First-principles data

PBEsol+SOC gives ε-Cu3Sn (Pmmn) a plasma frequency along the a axis of 7.6 eV, a plasma frequency along the b axis of 7.3 eV and a plasma frequency ω_p along c of 7.1 eV.
DFT-r2SCAN gives PdScSi (Pnma, orthorhombic) a plasma frequency ω_p of 3.2 eV, a Fermi-surface rms of the electron group velocity of 0.36 ×10⁶ m/s, a total DOS at the Fermi level (both spins) of 0.49 per eV per atom, a λ of 0.62, a transport EPC parameter of 0.65 and a median phonon energy weighted by α_tr²F(ω)/ω of 14 meV.
DFT-r2SCAN gives B₂CNi₂Th (I4/mmm, tetragonal) a plasma frequency ω_p of 5.3 eV, a Fermi-surface rms of the electron group velocity of 0.48 ×10⁶ m/s, a logarithmic average phonon frequency ω_log of 21 meV, a ħω̄_2 of 34 meV, a λ⟨(ħω)²⟩ of 920 meV² and a phonon energy at 50% of the integrated e-ph coupling strength λ of 20 meV.
DFT-r2SCAN gives iridium monoboride (Cmcm, orthorhombic) a plasma frequency ω_p of 3.7 eV, a Fermi-surface rms of the electron group velocity of 0.75 ×10⁶ m/s, a logarithmic average phonon frequency ω_log of 16 meV, a ħω̄_2 of 36 meV, a λ⟨(ħω)²⟩ of 180 meV² and a phonon energy at 50% of the integrated e-ph coupling strength λ of 13 meV.
DFT-r2SCAN predicts that CuPd₃Y₄ (Pmm2, orthorhombic) has a plasma frequency along the a axis of 4.2 eV, a plasma frequency along the b axis of 5.0 eV and a plasma frequency ω_p along c of 3.1 eV.
PBEsol+SOC predicts that BaSn₃ (P6₃/mmc, hexagonal) has a plasma frequency along the a axis of 2.8 eV and a plasma frequency ω_p along c of 7.4 eV.
DFT-r2SCAN predicts that BaIn₂SnZn (I4mm, tetragonal) has a plasma frequency ω_p of 3.4 eV, a Fermi-surface rms of the electron group velocity of 0.76 ×10⁶ m/s, a total DOS at the Fermi level (both spins) of 0.21 per eV per atom, a λ of 0.30, a transport EPC parameter of 0.31 and a median phonon energy weighted by α_tr²F(ω)/ω of 8.7 meV.
DFT-r2SCAN predicts that Cu₂InLa₂ (P4/mbm, tetragonal) has a plasma frequency ω_p of 3.4 eV, a Fermi-surface rms of the electron group velocity of 0.39 ×10⁶ m/s, a total DOS at the Fermi level (both spins) of 0.69 per eV per atom, a λ of 0.69, a transport EPC parameter of 0.76 and a median phonon energy weighted by α_tr²F(ω)/ω of 7.6 meV.
DFT-r2SCAN predicts that Bi₂GaHf₆ (P6̄2m, hexagonal) has a plasma frequency ω_p of 1.8 eV, a Fermi-surface rms of the electron group velocity of 0.30 ×10⁶ m/s, a total DOS at the Fermi level (both spins) of 0.31 per eV per atom, a λ of 0.17, a transport EPC parameter of 0.17 and a median phonon energy weighted by α_tr²F(ω)/ω of 13 meV.
DFT-r2SCAN gives ordered Ba₀.₅Sr₀.₅Si (Amm2, orthorhombic) a plasma frequency ω_p of 2.0 eV, a Fermi-surface rms of the electron group velocity of 0.42 ×10⁶ m/s, a total DOS at the Fermi level (both spins) of 0.27 per eV per atom, a λ of 0.17, a transport EPC parameter of 0.19 and a median phonon energy weighted by α_tr²F(ω)/ω of 21 meV.
DFT-r2SCAN predicts that HfTa2 (P63/mmc) has a plasma frequency ω_p of 3.2 eV, a Fermi-surface rms of the electron group velocity of 0.22 ×10⁶ m/s, a total DOS at the Fermi level (both spins) of 1.68 per eV per atom, a λ of 1.12, a transport EPC parameter of 1.17 and a median phonon energy weighted by α_tr²F(ω)/ω of 10 meV.
PBEsol+SOC gives CuHfSn (P6₃mc, hexagonal) a plasma frequency ω_p of 2.9 eV, a Fermi-surface rms of the electron group velocity of 0.42 ×10⁶ m/s, a total DOS at the Fermi level (both spins) of 0.34 per eV per atom, a λ of 0.27, a transport EPC parameter of 0.27 and a median phonon energy weighted by α_tr²F(ω)/ω of 12 meV.
DFT-r2SCAN predicts that In₂IrNd (Cmcm, orthorhombic) has a plasma frequency ω_p of 4.0 eV, a Fermi-surface rms of the electron group velocity of 0.48 ×10⁶ m/s, a total DOS at the Fermi level (both spins) of 0.60 per eV per atom, a λ of 0.53, a transport EPC parameter of 0.54 and a median phonon energy weighted by α_tr²F(ω)/ω of 9.3 meV.
DFT-r2SCAN gives S₆SnTa₃ (P6₃/mcm, hexagonal) a plasma frequency along the a axis of 2.9 eV and a plasma frequency ω_p along c of 0.67 eV.
PBEsol+SOC gives ThRhGa (P-62m) a plasma frequency along the a axis of 2.8 eV and a plasma frequency ω_p along c of 3.8 eV.
DFT-PBEsol predicts that Al₅HfMn₂ (I4/mmm, tetragonal) has a ħω_p (majority spin) of 2.2 eV, a majority-spin DOS at E_F of 0.21 per eV per atom, an e–ph coupling parameter λ_maj of majority-spin electrons of 0.21, a transport e-ph coupling strength of majority-spin electrons of 0.21, a plasma frequency of the minority-spin carriers of 2.4 eV and a minority-spin density of states at the Fermi level of 0.22 per eV per atom.
DFT-r2SCAN predicts that scandium monosulphide (P6₃/mmc, hexagonal) has a plasma frequency ω_p of 2.8 eV, a Fermi-surface rms of the electron group velocity of 0.37 ×10⁶ m/s, a logarithmic average phonon frequency ω_log of 23 meV, a ħω̄_2 of 26 meV, a λ⟨(ħω)²⟩ of 200 meV² and a phonon energy at 50% of the integrated e-ph coupling strength λ of 22 meV.
PBEsol+SOC predicts that AgLuSn (P6̄2m, hexagonal) has a plasma frequency ω_p of 2.0 eV, a Fermi-surface rms of the electron group velocity of 0.47 ×10⁶ m/s, a logarithmic average phonon frequency ω_log of 10 meV, a ħω̄_2 of 13 meV, a λ⟨(ħω)²⟩ of 19 meV² and a phonon energy at 50% of the integrated e-ph coupling strength λ of 11 meV.
PBEsol+SOC gives La₃NiPd₂Sn₃ (P6̄2m, hexagonal) a plasma frequency ω_p of 2.0 eV, a Fermi-surface rms of the electron group velocity of 0.37 ×10⁶ m/s, a logarithmic average phonon frequency ω_log of 11 meV, a ħω̄_2 of 13 meV, a λ⟨(ħω)²⟩ of 22 meV² and a phonon energy at 50% of the integrated e-ph coupling strength λ of 12 meV.
DFT-r2SCAN gives Br₃SiTb₃ (I4₁32, cubic) a plasma frequency ω_p of 1.9 eV, a Fermi-surface rms of the electron group velocity of 0.35 ×10⁶ m/s, a total DOS at the Fermi level (both spins) of 0.33 per eV per atom, a λ of 0.26, a transport EPC parameter of 0.28 and a median phonon energy weighted by α_tr²F(ω)/ω of 10 meV.
DFT-r2SCAN gives LaP₂Ru₂ (I4/mmm, tetragonal) a plasma frequency ω_p of 4.4 eV, a Fermi-surface rms of the electron group velocity of 0.49 ×10⁶ m/s, a total DOS at the Fermi level (both spins) of 0.55 per eV per atom, a λ of 0.67, a transport EPC parameter of 0.78 and a median phonon energy weighted by α_tr²F(ω)/ω of 10 meV.
PBEsol+SOC predicts that Hf3Te2 (I4/mmm) has a plasma frequency along the a axis of 3.5 eV and a plasma frequency ω_p along c of 1.6 eV.
PBEsol+SOC predicts that Ag₂IrMg₂ (I4/mmm, tetragonal) has a plasma frequency along the a axis of 5.7 eV and a plasma frequency ω_p along c of 5.9 eV.
DFT-r2SCAN predicts that orthorhombic AlPdY has a plasma frequency ω_p of 3.5 eV, a Fermi-surface rms of the electron group velocity of 0.45 ×10⁶ m/s, a total DOS at the Fermi level (both spins) of 0.45 per eV per atom, a λ of 0.37, a transport EPC parameter of 0.37 and a median phonon energy weighted by α_tr²F(ω)/ω of 13 meV.